Calculations on an O atom (neighbours Ga at 1.89 Å (which has 3 O), Zn at 1.99 Å (4 O), In at 2.16 Å (6 O), In at 2.39 Å (5 O); 3.27 Å from the defect) at an O vacancy (charge +1; the missing O was bonded to 1 In, 1 Ga and 1 Zn; nearest metals Ga at 1.7 Å, In at 2.2 Å, Zn at 3.0 Å, Zn at 3.4 Å and Zn at 3.8 Å) in InGaZnO₄ in a low-density amorphous state at 5.24 g/cm³ with DFT (r2SCAN) (remark: a learned potential made the glass; this form is never the stable one in HSE06) yield a net s spin on the atom (in its PAW sphere) of 0.003 electrons and a net p spin on the atom (in its PAW sphere) of 0.053 electrons.